First-principles data

hafnium rhodium germanide HfRhGe (P-62m) by r2SCAN => volume 16.3 Å³/atom
yttrium orthoaluminate (R-3c), at 2.5 GPa by vdW-DF-cx => computed minimum direct energy gap 5.169 eV
ceria (CeO2) (Fm-3m) by HSE06 => computed band-gap energy 3.45 eV; vs experiment: band gap 3.2 eV (bulk)
Cu3Au-type PtNi3 by EAM (force field) => polycrystalline longitudinal sound velocity 4.757 km/s, v_t (polycrystal) 2.283 km/s, θ_D from the mean sound velocity 339.1 K